First-principles data

## β-SiC, (001) biaxial strain, ε = -2.4%
MEAM (force field) results
E(ε) − E(0): 16.80 meV per atom
mean in-plane normal stress in the tension-positive convention: -11.11 GPa

## Na in Im-3m, (110) biaxial strain, ε = +0.5%
EAM (force field) results
E(ε) − E(0): 0.087 meV per atom
mean in-plane normal stress in the tension-positive convention: 0.070 GPa

## TiSiC2 in R3m, (0001) biaxial strain, ε = -1%
PBEsol results
E(ε) − E(0): 3.402 meV per atom
mean in-plane normal stress in the tension-positive convention: -4.232 GPa

## GaAlPSb in Pmm2, -2.4% uniaxial strain along [010]
PET-OMat-S (machine-learned potential) results
E(ε) − E(0): 4.701 meV per atom
uniaxial normal stress (compression negative): -2.450 GPa

## body-centered cubic V, (110) biaxial strain, ε = -0.75%
MACE-MPA-0 (machine-learned potential) results
E(ε) − E(0): 0.561 meV per atom
mean in-plane normal stress in the tension-positive convention: -0.941 GPa

## tetragonal BaCu2S2, (001) biaxial strain, ε = +3%
PBEsol results
E(ε) − E(0): 10.72 meV per atom

## half-Heusler LiZnAs in F-43m, -3% biaxial strain in the (001) plane
LDA results
E(ε) − E(0): 13.05 meV per atom
mean in-plane normal stress in the tension-positive convention: -4.386 GPa

## hexagonal diamond Si in P6_3/mmc, (0001) biaxial strain, ε = +2%
PET-OMAD-S (machine-learned potential) results
E(ε) − E(0): 9.331 meV per atom
mean in-plane normal stress in the tension-positive convention: 3.663 GPa

## MgGeN2 in P3m1, +1.5% biaxial strain in the (0001) plane, other dimensions held
r²SCAN+D3(BJ) results
E(ε) − E(0): 6.151 meV per atom
mean in-plane normal stress in the tension-positive convention: 5.435 GPa

## WC-type NbN in P-6m2, +1% biaxial strain in the (11-20) plane
PET-OMAD-S (machine-learned potential) results
E(ε) − E(0): 4.356 meV per atom
mean in-plane normal stress in the tension-positive convention: 6.356 GPa

## WC-type ZrTe, uniaxial strain ∥ [0001]: +2.4%
PET-OMAD-S (machine-learned potential) results
E(ε) − E(0): 5.915 meV per atom
uniaxial normal stress (compression negative): 3.359 GPa

## 9R Li in R-3m, strained +1.12% in shear between [11-20] and [0001]
PET-OMat-S (machine-learned potential) results
E(ε) − E(0): 0.050 meV per atom
shear stress τ: 0.044 GPa

## CdCl2-type CdBr2, (0001) biaxial strain, ε = -1.2%
PET-OMat-S+D3(BJ) (machine-learned potential) results
E(ε) − E(0): 1.781 meV per atom
mean in-plane normal stress in the tension-positive convention: -0.816 GPa

## KLiSe in P4/nmm, (110)-plane biaxial strain: +1.5%, cell clamped out of plane
PBEsol results
E(ε) − E(0): 1.511 meV per atom
mean in-plane normal stress in the tension-positive convention: 0.895 GPa

## face-centered cubic Pt, strained +1.2% in shear between [110] and [001]
PET-OMat-S (machine-learned potential) results
E(ε) − E(0): 0.559 meV per atom
shear stress τ: 0.960 GPa

## Mg3NF3 in Pm-3m, -1.2% biaxial strain in the (111) plane
PBEsol results
E(ε) − E(0): 2.964 meV per atom
mean in-plane normal stress in the tension-positive convention: -3.310 GPa

## ordered Sc0.5Al0.5N in P3m1, (0001) biaxial strain, ε = +1.2%
LDA results
E(ε) − E(0): 1.495 meV per atom
mean in-plane normal stress in the tension-positive convention: 1.516 GPa

## ω-Ti, (0001) biaxial strain, ε = -0.5%
PET-OMat-S (machine-learned potential) results
E(ε) − E(0): 0.745 meV per atom
mean in-plane normal stress in the tension-positive convention: -1.400 GPa

## MoP in P-6m2, +1.5% uniaxial strain along [1-100], other dimensions held
PET-OMAD-S (machine-learned potential) results
E(ε) − E(0): 2.841 meV per atom
uniaxial normal stress (compression negative): 4.265 GPa

## normal spinel MgAl2O4, uniaxial strain ∥ [001]: -2%
PET-OMAD-S (machine-learned potential) results
E(ε) − E(0): 1.832 meV per atom
uniaxial normal stress (compression negative): -2.964 GPa

## ZrSiC2 in P3m1, uniaxial strain ∥ [11-20]: +2.4%, transverse dimensions constant
r2SCAN results
E(ε) − E(0): 6.156 meV per atom
uniaxial normal stress (compression negative): 6.077 GPa

## rock-salt CaO in Fm-3m, +3.6% biaxial strain in the (001) plane, other dimensions held
rigid-ion Morse (force field) results
E(ε) − E(0): 29.27 meV per atom
mean in-plane normal stress in the tension-positive convention: 8.484 GPa

## tetragonal SiS2 in I-42d, -3% biaxial strain in the (001) plane
PBE+D3(BJ) results
E(ε) − E(0): 2.928 meV per atom
mean in-plane normal stress in the tension-positive convention: -0.777 GPa

## antifluorite Rb2Se in Fm-3m, +1.5% biaxial strain in the (001) plane, other dimensions held
MS2 results
E(ε) − E(0): 1.501 meV per atom
mean in-plane normal stress in the tension-positive convention: 0.515 GPa

## alpha-GeTe in R3m, uniaxial strain ∥ [1-100]: -2%
PBE results
E(ε) − E(0): 2.337 meV per atom
uniaxial normal stress (compression negative): -1.250 GPa

## GaAlP2 in P3m1, -2% biaxial strain in the (0001) plane
GFN1-xTB (tight binding) results
E(ε) − E(0): 8.939 meV per atom
mean in-plane normal stress in the tension-positive convention: -3.410 GPa

## wurtzite ZnO in P63mc, +2.25% uniaxial strain along [0001], other dimensions held
Tersoff (force field) results
E(ε) − E(0): 4.043 meV per atom
uniaxial normal stress (compression negative): 4.860 GPa

## CsCl-type MgPd in Pm-3m, (001)-plane biaxial strain: +2%, cell clamped out of plane
EAM (force field) results
E(ε) − E(0): 8.070 meV per atom
mean in-plane normal stress in the tension-positive convention: 3.368 GPa

## B2NP in P3m1, (0001) biaxial strain, ε = -1.5%
PET-OMat-S (machine-learned potential) results
E(ε) − E(0): 5.792 meV per atom
mean in-plane normal stress in the tension-positive convention: -7.197 GPa

## hcp Mg in P6_3/mmc, (0001) biaxial strain, ε = +1.5%
PET-OMAD-S (machine-learned potential) results
E(ε) − E(0): 2.303 meV per atom
mean in-plane normal stress in the tension-positive convention: 1.062 GPa

## SnSi5 in I-4m2, (001) biaxial strain, ε = +1.5%
PET-MAD-S 1.6 (machine-learned potential) results
E(ε) − E(0): 3.906 meV per atom
mean in-plane normal stress in the tension-positive convention: 1.843 GPa

## CaC2-type BaO2, (001) biaxial strain, ε = +2.4%
PBEsol results
E(ε) − E(0): 9.162 meV per atom
mean in-plane normal stress in the tension-positive convention: 3.856 GPa